DFT results

* Rb3B6O10Br in R3m: r2SCAN me* 0.48 m₀
* NaBrF4 in I4/mcm, #140: r2SCAN me* 1.20 m₀
* Sr3Te2S in I4/mmm: r2SCAN+rVV10 me* 0.38 m₀
* SnCrIn2Cl6 in P-1, #2: r2SCAN+U+rVV10 me* 3.80 m₀
* Y3Ga5SiO14 in P3: r2SCAN me* 0.41 m₀
* WRaO4 in I4_1/a, #88: r2SCAN me* 2.20 m₀
* TaHfN3 in Pnma, #62: r2SCAN me* 0.89 m₀
* CdLi2GeF8 in Cmmm, #65: r2SCAN me* 0.64 m₀
* Ni4SrP6 in C2/c, #15: r2SCAN me* 0.33 m₀
* RbKEu2Bi2 in P4mm: r2SCAN+rVV10 me* 0.75 m₀
* Cs2Pb2ICl5 in Amm2: r2SCAN+rVV10 me* 0.31 m₀
* AuK2RbO2 in Pnnm, #58: r2SCAN me* 1.00 m₀